First-principles data

r2SCAN+rVV10 gives aniline adsorbed on bare Ru(0001) (coverage 0.99 per nm², intact) (remark: this method missed its lab check) an adsorption energy (negative if bound) of -3.46 eV.